Simulation summary

[r2SCAN+rVV10] W3Se4S2 (P-6m2): tungsten 5d occupation number per atom = 5.0, normalized first moment of the occupied W 5d projected density of states about the VBM = -3.39 eV, selenium 4p occupation number per atom = 4.2, normalized first moment of the occupied Se 4p projected density of states about the VBM = -3.60 eV, sulfur 3p occupation number per atom = 4.3, normalized first moment of the occupied S 3p projected density of states about the VBM = -4.35 eV
[r2SCAN+rVV10] SnAg₂BaSe₂S₂ (#5): silver 4d occupation number per atom = 9.8, normalized first moment of the occupied Ag 4d projected density of states about the VBM = -4.24 eV, barium 5p occupation number per atom = 6.0, normalized first moment of the occupied Ba 5p projected density of states about the VBM = -13.61 eV, tin 5s occupation number per atom = 1.2, normalized first moment of the occupied Sn 5s projected density of states about the VBM = -9.40 eV
[r2SCAN+rVV10] chalcopyrite silver aluminum telluride: silver 4d occupation number per atom = 9.9, normalized first moment of the occupied Ag 4d projected density of states about the VBM = -3.70 eV, aluminum 3p occupation number per atom = 1.8, tellurium 5s occupation number per atom = 1.7, normalized first moment of the occupied Te 5s projected density of states about the VBM = -11.30 eV, tellurium 5p occupation number per atom = 4.5
[r2SCAN+rVV10] In6SnBr8 (R-3): indium 5s occupation number per atom = 1.9, normalized first moment of the occupied In 5s projected density of states about the VBM = -2.61 eV, indium 5p occupation number per atom = 0.9, tin 5s occupation number per atom = 1.9, normalized first moment of the occupied Sn 5s projected density of states about the VBM = -5.18 eV, tin 5p occupation number per atom = 1.5
[r2SCAN+rVV10] C20H32Cl2MnN4O12 (P-1): carbon 2p occupation number per atom = 2.6, normalized first moment of the occupied C 2p projected density of states about the VBM = -6.37 eV, oxygen 2p occupation number per atom = 4.9, normalized first moment of the occupied O 2p projected density of states about the VBM = -5.31 eV, chlorine 3p occupation number per atom = 5.7, normalized first moment of the occupied Cl 3p projected density of states about the VBM = -2.71 eV
[r2SCAN+rVV10] NpNa₄Sb₃Te₈ (#166): tellurium 5s occupation number per atom = 1.8, normalized first moment of the occupied Te 5s projected density of states about the VBM = -10.79 eV, tellurium 5p occupation number per atom = 4.6, normalized first moment of the occupied Te 5p projected density of states about the VBM = -2.21 eV
[r2SCAN] Tl3Mg2PaS6 (C2/m): sulfur 3p occupation number per atom = 4.8, normalized first moment of the occupied S 3p projected density of states about the VBM = -1.98 eV
[r2SCAN] strontium tetraphosphate (#2): phosphorus 3p occupation number per atom = 1.1, normalized first moment of the occupied P 3p projected density of states about the VBM = -5.29 eV, oxygen 2p occupation number per atom = 5.1, normalized first moment of the occupied O 2p projected density of states about the VBM = -2.64 eV
[r2SCAN] naldrettite (Pd₂Sb): palladium 4d occupation number per atom = 9.4, DOS-weighted average of E − EF over occupied Pd 4d states = -3.17 eV, antimony 5s occupation number per atom = 1.6, DOS-weighted average of E − EF over occupied Sb 5s states = -10.17 eV, antimony 5p occupation number per atom = 3.3, DOS-weighted average of E − EF over occupied Sb 5p states = -4.32 eV
[r2SCAN] Cd₂LiRb₃F₉ (#164): rubidium 4p occupation number per atom = 6.0, DOS-weighted average of E − EF over occupied Rb 4p states = -7.37 eV, cadmium 4d occupation number per atom = 9.8, DOS-weighted average of E − EF over occupied Cd 4d states = -5.53 eV, fluorine 2p occupation number per atom = 5.7, DOS-weighted average of E − EF over occupied F 2p states = -1.62 eV
[r2SCAN+rVV10] C₂₃H₃₈N₂O (#5): carbon 2p occupation number per atom = 2.9, normalized first moment of the occupied C 2p projected density of states about the VBM = -4.84 eV, hydrogen 1s occupation number per atom = 0.7, normalized first moment of the occupied H 1s projected density of states about the VBM = -5.17 eV, oxygen 2p occupation number per atom = 4.7, normalized first moment of the occupied O 2p projected density of states about the VBM = -2.96 eV
[r2SCAN+U+rVV10] NiK₂I₄ (#2): potassium 3p occupation number per atom = 6.0, normalized first moment of the occupied K 3p projected density of states about the VBM = -12.81 eV, nickel 3d occupation number per atom = 8.4, normalized first moment of the occupied Ni 3d projected density of states about the VBM = -3.75 eV, iodine 5p occupation number per atom = 5.6, normalized first moment of the occupied I 5p projected density of states about the VBM = -1.19 eV
[r2SCAN+U] Co3Fe4(PO4)6 (P-1): oxygen 2p occupation number per atom = 5.1, normalized first moment of the occupied O 2p projected density of states about the VBM = -3.58 eV
[r2SCAN] ZnPdMg₆ (#139): palladium 4d occupation number per atom = 9.7, DOS-weighted average of E − EF over occupied Pd 4d states = -3.35 eV, zinc 3d occupation number per atom = 10, DOS-weighted average of E − EF over occupied Zn 3d states = -7.77 eV
[r2SCAN] TiCrNi6 (P-6m2): titanium 3d occupation number per atom = 3.0, DOS-weighted average of E − EF over occupied Ti 3d states = -2.78 eV, chromium 3d occupation number per atom = 5.1, DOS-weighted average of E − EF over occupied Cr 3d states = -2.44 eV, nickel 3d occupation number per atom = 8.8, DOS-weighted average of E − EF over occupied Ni 3d states = -2.15 eV
[r2SCAN+rVV10] NaPbBiBr6 (P-31c): bromine 4p occupation number per atom = 5.4, normalized first moment of the occupied Br 4p projected density of states about the VBM = -1.57 eV
[r2SCAN+U] K2SrCu(NO2)6 (Fmmm): potassium 3p occupation number per atom = 6.0, normalized first moment of the occupied K 3p projected density of states about the VBM = -13.05 eV, copper 3d occupation number per atom = 9.4, normalized first moment of the occupied Cu 3d projected density of states about the VBM = -3.89 eV, nitrogen 2p occupation number per atom = 2.5, normalized first moment of the occupied N 2p projected density of states about the VBM = -7.51 eV
[r2SCAN] Au₂LaCa₂ (#59): lanthanum 5d occupation number per atom = 2.6, DOS-weighted average of E − EF over occupied La 5d states = -2.03 eV, lanthanum 4f occupation number per atom = 0.2, DOS-weighted average of E − EF over occupied La 4f states = -2.37 eV, gold 5d occupation number per atom = 9.7, DOS-weighted average of E − EF over occupied Au 5d states = -4.94 eV
[r2SCAN] Sc8CO3N4 (R-3m): scandium 3d occupation number per atom = 1.5, DOS-weighted average of E − EF over occupied Sc 3d states = -4.09 eV, carbon 2p occupation number per atom = 3.5, DOS-weighted average of E − EF over occupied C 2p states = -2.52 eV, oxygen 2p occupation number per atom = 5.0, DOS-weighted average of E − EF over occupied O 2p states = -6.42 eV
[r2SCAN] Ga₂CuPd₂Mg (#164): gallium 4p occupation number per atom = 2.5, DOS-weighted average of E − EF over occupied Ga 4p states = -3.69 eV
[r2SCAN+U] Fe₅Ge₃O₁₂ (#43): iron 3d occupation number per atom = 5.9, normalized first moment of the occupied Fe 3d projected density of states about the VBM = -4.93 eV, germanium 4s occupation number per atom = 0.5, normalized first moment of the occupied Ge 4s projected density of states about the VBM = -9.09 eV, germanium 4p occupation number per atom = 1.0, normalized first moment of the occupied Ge 4p projected density of states about the VBM = -6.03 eV
[r2SCAN] InAg₂PtSc₄ (#166): indium 5s occupation number per atom = 1.3, DOS-weighted average of E − EF over occupied In 5s states = -6.05 eV, indium 5p occupation number per atom = 3.0, DOS-weighted average of E − EF over occupied In 5p states = -2.31 eV
[r2SCAN+rVV10] BaYAuTeSe2 (Cmcm): barium 5p occupation number per atom = 6.0, normalized first moment of the occupied Ba 5p projected density of states about the VBM = -13.57 eV, yttrium 4d occupation number per atom = 1.9, gold 5d occupation number per atom = 9.7, normalized first moment of the occupied Au 5d projected density of states about the VBM = -4.25 eV, tellurium 5s occupation number per atom = 1.8
[r2SCAN] Sc2Ga8Al (P4/mmm): scandium 3d occupation number per atom = 2.1, DOS-weighted average of E − EF over occupied Sc 3d states = -2.25 eV, gallium 4s occupation number per atom = 1.1, DOS-weighted average of E − EF over occupied Ga 4s states = -6.22 eV, gallium 4p occupation number per atom = 2.0, DOS-weighted average of E − EF over occupied Ga 4p states = -3.75 eV
[r2SCAN+rVV10] beta-copper(II) hypophosphite: copper 3d occupation number per atom = 9.2, normalized first moment of the occupied Cu 3d projected density of states about the VBM = -1.66 eV, hydrogen 1s occupation number per atom = 1.0, normalized first moment of the occupied H 1s projected density of states about the VBM = -4.89 eV, phosphorus 3p occupation number per atom = 1.9, normalized first moment of the occupied P 3p projected density of states about the VBM = -5.73 eV
[r2SCAN] Au₄Hf₃Ge₂ (#189): hafnium 5d occupation number per atom = 3.1, DOS-weighted average of E − EF over occupied Hf 5d states = -3.03 eV, gold 5d occupation number per atom = 9.5, DOS-weighted average of E − EF over occupied Au 5d states = -5.63 eV, germanium 4s occupation number per atom = 1.3, DOS-weighted average of E − EF over occupied Ge 4s states = -10.08 eV
[r2SCAN] manganese tetraboride (#58): manganese 3d occupation number per atom = 5.9, DOS-weighted average of E − EF over occupied Mn 3d states = -3.14 eV, boron 2p occupation number per atom = 2.4, DOS-weighted average of E − EF over occupied B 2p states = -6.20 eV
[r2SCAN] AuSr₂Ba₄ (#12): barium 5p occupation number per atom = 6.0, DOS-weighted average of E − EF over occupied Ba 5p states = -14.66 eV, gold 5d occupation number per atom = 9.8, DOS-weighted average of E − EF over occupied Au 5d states = -4.96 eV
[r2SCAN+rVV10] Na3La3ZrTe8 (R-3m): lanthanum 5d occupation number per atom = 1.8, lanthanum 4f occupation number per atom = 0.2, normalized first moment of the occupied La 4f projected density of states about the VBM = -0.88 eV, zirconium 4d occupation number per atom = 2.6, tellurium 5s occupation number per atom = 1.8, normalized first moment of the occupied Te 5s projected density of states about the VBM = -9.96 eV
[r2SCAN] PdLa₃Ge₂ (#62): germanium 4s occupation number per atom = 1.4, DOS-weighted average of E − EF over occupied Ge 4s states = -8.11 eV, germanium 4p occupation number per atom = 3.0, DOS-weighted average of E − EF over occupied Ge 4p states = -1.74 eV
[r2SCAN+rVV10] La6OsCl10 (P-1): chlorine 3p occupation number per atom = 5.4, normalized first moment of the occupied Cl 3p projected density of states about the VBM = -5.71 eV
[r2SCAN] In₃IrLa₃Ge₂ (#189): indium 5s occupation number per atom = 1.1, DOS-weighted average of E − EF over occupied In 5s states = -6.11 eV, indium 5p occupation number per atom = 1.9, DOS-weighted average of E − EF over occupied In 5p states = -3.14 eV, germanium 4s occupation number per atom = 1.3, DOS-weighted average of E − EF over occupied Ge 4s states = -8.56 eV